Computed values

aqueous NH3-assisted H2O2 oxidation of the Si-H bond of Si(GeH3)3-H, a cluster model for SiGe (3 further explicit waters, etchant at 1 mol/L, its parts already together, multistep oxidation) was studied in ωB97M-V/SMD//B3LYP-D4 (remark: this method missed its lab check), where its electronic energy of the reactant complex relative to the isolated reactants equals -32.5 kJ mol⁻¹, its electronic energy of the first transition state (Si-O bond formation) relative to the separated reactants equals 0.8 kJ mol⁻¹, its ΔEel(separated reactants → intermediate adduct) equals -12.2 kJ mol⁻¹ and its electronic energy of the product complex relative to the isolated reactants equals -443.8 kJ mol⁻¹.
Within ωB97M-V/SMD//B3LYP-D4, germanium–germanium bond cleavage of Ge(OH)3–GeH3 by acid hydrolysis with H3O⁺ in water, modelling germanium (3 further explicit waters, etchant at 1 mol/L, associative path) (remark: this method missed its lab check; probably too high, as the hydronium must stay beside the bond) is found to have an electronic energy of the reactant complex relative to the isolated reactants of -47.8 kJ mol⁻¹, an electronic energy of the first transition structure (Ge–O formation accompanied by H transfer) measured from the reactants at infinite separation of -18.7 kJ mol⁻¹, an electronic energy of INT1 (adduct) relative to the isolated reactants of -38.2 kJ mol⁻¹, an electronic energy of transition state 2 with respect to the isolated reactants, Ge-Ge cleavage and 2 H transfers of 135.9 kJ mol⁻¹, an electronic energy of the post-cleavage intermediate Int2 (new ligand on the central atom) relative to the separated-reactant asymptote of 134.1 kJ mol⁻¹ and a ΔE(TS3) vs. separated reactants (2 H transfers) of 139.1 kJ mol⁻¹.
Within ωB97M-V/SMD//B3LYP-D4, the aqueous cleavage of the Ge-O bond of Ge(OH)3-OGe(OH)3 (a cluster model of GeO2) by oxalic acid (3 further explicit waters, etchant at 1 mol/L, associative path) (remark: this method missed its lab check) is found to have an electronic energy of the reactant complex relative to the isolated reactants of -56.7 kJ mol⁻¹, an electronic energy of the first transition state (Ge-O bond formation) relative to the separated reactants of -31.4 kJ mol⁻¹, an electronic energy of INT1 (adduct) relative to the isolated reactants of -43.9 kJ mol⁻¹, an electronic energy of the second saddle point (H transfer) relative to the separated-reactant asymptote of -42.3 kJ mol⁻¹, a relative electronic energy of the second intermediate (adduct, separated reactants set to zero) of -63.3 kJ mol⁻¹ and a ΔEel of TS3 relative to the separated reactants, Ge-O formation and a single H transfer of -31.9 kJ mol⁻¹.
the aqueous cleavage of the Hf-O bond of Hf(OH)3-OHf(OH)3 (a cluster model of HfO2) by F⁻ (2 further explicit waters, etchant at 1 mol/L, a path on which the metal first binds the new group) was studied in ωB97M-V/SMD//B3LYP-D4 (remark: this method missed its lab check; includes the metal's uptake of water; the metal may hold too few waters; forms with a further bridge, which can be much lower, were left out), where its electronic energy of the reactant complex relative to the isolated reactants equals -129.1 kJ mol⁻¹, its electronic energy of the first transition state (Hf-F bond formation) relative to the separated reactants equals -113.2 kJ mol⁻¹, its electronic energy change from the separated reactants to the first intermediate (metal bearing a new group other than water, bond still intact) equals -187.5 kJ mol⁻¹, its electronic energy of the second saddle point (H transfer) relative to the separated-reactant asymptote equals -125.4 kJ mol⁻¹, its IM2 electronic energy vs. isolated reactants (non-water ligand added to metal, target bond unbroken) equals -188.6 kJ mol⁻¹ and its E_elec of the Hf–O cleavage/H-transfer transition state TS3 relative to the sum of the isolated reactant energies equals -134.3 kJ mol⁻¹.
the aqueous cleavage of the Si-N bond of SiF2-NH in the ring SiF2NH(SiH2NH)3 (a cluster model of silicon nitride) by HF (3 further explicit waters, etchant at 1 mol/L, associative path) was studied in ωB97M-V/SMD//B3LYP-D4 (remark: this method missed its lab check), where its electronic energy of the reactant complex relative to the isolated reactants equals -30.2 kJ mol⁻¹, its electronic energy of the first transition structure (Si–F formation accompanied by H transfer) measured from the reactants at infinite separation equals -18.7 kJ mol⁻¹, its electronic energy of INT1 (adduct) relative to the isolated reactants equals -77.8 kJ mol⁻¹, its electronic energy of the second saddle point (H transfer) relative to the separated-reactant asymptote equals -55.4 kJ mol⁻¹, its relative electronic energy of the second intermediate (adduct, separated reactants set to zero) equals -81.7 kJ mol⁻¹ and its Eel(TS3, Si–O forming) − Eel(separated reactants) equals -56.6 kJ mol⁻¹.
Within ωB97M-V/SMD//B3LYP-D4, aqueous hydrolysis of the silicon–nitrogen bond by H2O in silicon nitride modeled as the Si(NH2)2(OH)-NHSiH3 cluster (4 further explicit waters, in pure water, associative path) (remark: this method missed its lab check) is found to have an electronic energy of the reactant complex relative to the isolated reactants of -40.5 kJ mol⁻¹, an electronic energy of the first transition state (Si-O bond formation) relative to the separated reactants of -12.1 kJ mol⁻¹, an electronic energy of INT1 (adduct) relative to the isolated reactants of -13.6 kJ mol⁻¹, an electronic energy change from the isolated reactants to transition state 2 (2 transfers of hydrogen) of -3.0 kJ mol⁻¹, a relative electronic energy of the second intermediate (adduct, separated reactants set to zero) of -81.2 kJ mol⁻¹ and an electronic energy ΔE of the third TS (transfer of H) measured from the isolated reactants of -32.1 kJ mol⁻¹.
the aqueous cleavage of the Ge-Si bond of GeH2-Si on an edge of a ten-atom cage cut from silicon and capped with H, as on a (100) face, with Si elsewhere (a cluster model of SiGe) by F⁻ (3 further explicit waters, etchant at 1 mol/L, direct path with no adduct) was studied in ωB97M-V/SMD//B3LYP-D4 (remark: this method missed its lab check), where its electronic energy of the reactant complex relative to the isolated reactants equals -27.0 kJ mol⁻¹, its electronic energy of the first transition state relative to the separated reactants (Ge-F forms, Ge-O forms and Ge-Si breaks) equals 94.7 kJ/mol, its ΔE_elec of the intermediate (bond ruptured, new substituent on the central atom) relative to infinitely separated reactants equals 79.9 kJ mol⁻¹, its electronic energy ΔEel of the second TS (H transfer with rupture of the Ge–F bond) referenced to the infinitely separated reactants equals 107.9 kJ mol⁻¹ and its electronic energy of the product complex relative to the isolated reactants equals 14.4 kJ mol⁻¹.
the aqueous cleavage of the Sc-N bond of ScF2(H2O)-NHSc(OH)2(H2O) (a cluster model of ScN) by HF2⁻ (3 further explicit waters, etchant at 1 mol/L, a path on which the metal first binds the new group) was studied in ωB97M-V/SMD//B3LYP-D4 (remark: this method missed its lab check; includes the metal's uptake of water; the metal may hold too few waters; forms with a further bridge, which can be much lower, were left out), where its electronic energy of the reactant complex relative to the isolated reactants equals -174.2 kJ mol⁻¹, its electronic energy of the first transition state (Sc-F bond formation) relative to the separated reactants equals -157.2 kJ mol⁻¹, its electronic energy change from the separated reactants to the first intermediate (metal bearing a new group other than water, bond still intact) equals -214.6 kJ mol⁻¹, its TS2 electronic energy referenced to the free reactants (Sc-F bond-forming step) equals -187.7 kJ mol⁻¹, its IM2 electronic energy vs. isolated reactants (non-water ligand added to metal, target bond unbroken) equals -233.9 kJ mol⁻¹ and its E_elec of the Sc–N cleavage/H-transfer transition state TS3 relative to the sum of the isolated reactant energies equals -185.0 kJ mol⁻¹.